{"compound": "amorphous SiO₂ with 4.1 OH per nm², carrying the product of O-H* + MoO₂Br₂ → O-MoO₂Br* + HBr", "system": "H2 adsorbed, surface cell area 1.45 nm²", "method": "transition-state theory on ωB97M-V//r2SCAN+rVV10", "remark": "not checked against measurements; one patch of a glass that a learned potential made; the slab has a lower form", "activation energy for molecular desorption from the Arrhenius equation at 250 °C [eV]": 0.05, "log10 of the rate coefficient for molecular desorption in s⁻¹ at 150 °C": 12.4, "log10 of the rate coefficient for molecular desorption in s⁻¹ at 250 °C": 12.6, "log10 of the rate coefficient for molecular desorption in s⁻¹ at 350 °C": 12.6, "log10 of the rate coefficient for molecular desorption in s⁻¹ at 450 °C": 12.7}
{"compound": "amorphous Si₃N₄ with surface densities of 4.3 NH₂ and 4.3 NH per nm²", "system": "Mo(CO)6 adsorbed on a full inhibitor layer of methanesulfonic acid (bound by MeSO3H + NH2* → CH3SO3* + NH3; 3.4 per nm²), surface cell area 1.16 nm²", "method": "transition-state theory on rev-vdW-DF2//r2SCAN+rVV10", "remark": "not checked against measurements; one patch of a glass that a learned potential made; the slab has a lower form; with estimated vibrations", "activation energy for molecular desorption from the Arrhenius equation at 250 °C [eV]": 0.41, "log10 of the rate coefficient for molecular desorption in s⁻¹ at 150 °C": 11.5, "log10 of the rate coefficient for molecular desorption in s⁻¹ at 250 °C": 12.5, "log10 of the rate coefficient for molecular desorption in s⁻¹ at 350 °C": 13.1}
{"compound": "bare W(110)", "system": "(cyclopentadienyl)tris(dimethylamido)hafnium adsorbed on a full inhibitor layer of acetylacetone (enol) (bound by Hacac → C5H7O2* + ½ H2; 2.7 per nm²), less one molecule per cell,, 1.48 nm² cell", "method": "transition-state theory on rev-vdW-DF2//r2SCAN+rVV10", "remark": "not checked against measurements; with estimated vibrations", "activation energy for molecular desorption from the Arrhenius equation at 250 °C [eV]": 1.92, "log10 of the rate coefficient for molecular desorption in s⁻¹ at 150 °C": 1.1, "log10 of the rate coefficient for molecular desorption in s⁻¹ at 250 °C": 5.5, "log10 of the rate coefficient for molecular desorption in s⁻¹ at 350 °C": 8.4}
{"compound": "amorphous Al2O3 with 7.2 OH per nm²", "system": "bis(ethylcyclopentadienyl)ruthenium adsorbed on a full inhibitor layer of bis(dimethylamino)dimethylsilane (bound by SiMe2(NMe2)2 + H* → SiC4H12N* + C2H7N; 1.8 per nm²), 1.11 nm² cell", "method": "transition-state theory on ωB97M-V//r2SCAN+rVV10", "remark": "not checked against measurements; one patch of a glass that a learned potential made; the slab has a lower form; with estimated vibrations", "activation energy for molecular desorption from the Arrhenius equation at 250 °C [eV]": 0.70, "log10 of the rate coefficient for molecular desorption in s⁻¹ at 150 °C": 9.9, "log10 of the rate coefficient for molecular desorption in s⁻¹ at 250 °C": 11.5, "log10 of the rate coefficient for molecular desorption in s⁻¹ at 350 °C": 12.6}
{"compound": "pristine Mo(110)", "system": "Mo(CO)6 adsorbed on a full inhibitor layer of trimethoxy(propyl)silane (bound by Si(nPr)(OMe)3 → SiC5H13O2* + CH2O* + ½ H2; 2.0 per nm²), less one molecule per cell,, surface cell area 1.54 nm²", "method": "transition-state theory on optB88-vdW//r2SCAN+rVV10", "remark": "not checked against measurements; the adsorbed molecule has taken so much charge that it has all but reacted; the inhibitors move aside, over an unknown barrier; with estimated vibrations", "activation energy for molecular desorption from the Arrhenius equation at 250 °C [eV]": 4.90, "log10 of the rate coefficient for molecular desorption in s⁻¹ at 150 °C": -37.8, "log10 of the rate coefficient for molecular desorption in s⁻¹ at 250 °C": -26.7, "log10 of the rate coefficient for molecular desorption in s⁻¹ at 350 °C": -19.1}
{"compound": "clean TiN(100)", "system": "(1-ethyl-1,4-cyclohexadiene)(ethylbenzene)ruthenium adsorbed, surface cell area 1.16 nm²", "method": "transition-state theory on optB88-vdW//r2SCAN+rVV10", "remark": "not checked against measurements; a lower, reacted state exists; crowded by its periodic images", "activation energy for molecular desorption from the Arrhenius equation at 250 °C [eV]": 1.24, "log10 of the rate coefficient for molecular desorption in s⁻¹ at 150 °C": 3.4, "log10 of the rate coefficient for molecular desorption in s⁻¹ at 250 °C": 6.2, "log10 of the rate coefficient for molecular desorption in s⁻¹ at 350 °C": 8.1, "log10 of the rate coefficient for molecular desorption in s⁻¹ at 450 °C": 9.5}
{"compound": "pristine Ru(0001)", "system": "RuO4 adsorbed on a full inhibitor layer of 1,2,4-triazole (bound by triazole → C2H3N3*; 3.8 per nm²), surface cell area 1.57 nm²", "method": "transition-state theory on rev-vdW-DF2//r2SCAN+rVV10", "remark": "not checked against measurements; with estimated vibrations", "activation energy for molecular desorption from the Arrhenius equation at 250 °C [eV]": 2.19, "log10 of the rate coefficient for molecular desorption in s⁻¹ at 150 °C": -8.9, "log10 of the rate coefficient for molecular desorption in s⁻¹ at 250 °C": -3.9, "log10 of the rate coefficient for molecular desorption in s⁻¹ at 350 °C": -0.5}
{"compound": "bare Cu(111)", "system": "RuO4 adsorbed on a full inhibitor layer of diethyl sulfide (bound by Et2S → C4H9S* + ½ H2; 2.7 per nm²), less one molecule per cell,, 1.48 nm² cell", "method": "transition-state theory on r2SCAN+rVV10", "remark": "not checked against measurements; with estimated vibrations", "activation energy for molecular desorption from the Arrhenius equation at 250 °C [eV]": 3.99, "log10 A (s⁻¹), molecular desorption, 250 °C": 17.0, "log10 of the rate coefficient for molecular desorption in s⁻¹ at 150 °C": -30.5, "log10 of the rate coefficient for molecular desorption in s⁻¹ at 250 °C": -21.4, "log10 of the rate coefficient for molecular desorption in s⁻¹ at 350 °C": -15.3}
{"compound": "amorphous HfO₂ with 6.7 OH/nm²", "system": "dichlorobis(cyclopentadienyl)hafnium adsorbed on a full inhibitor layer of acetic acid (bound by AcOH + OH* → C2H3O2* + H2O; 6.7 per nm²), less one molecule per cell,, surface cell area 1.19 nm²", "method": "transition-state theory on ωB97M-V//r2SCAN+rVV10", "remark": "not checked against measurements; a better pose may have been missed; one patch of a glass that a learned potential made; with estimated vibrations", "activation energy for molecular desorption from the Arrhenius equation at 250 °C [eV]": 0.77, "log10 of the rate coefficient for molecular desorption in s⁻¹ at 150 °C": 8.5, "log10 of the rate coefficient for molecular desorption in s⁻¹ at 250 °C": 10.3, "log10 of the rate coefficient for molecular desorption in s⁻¹ at 350 °C": 11.4}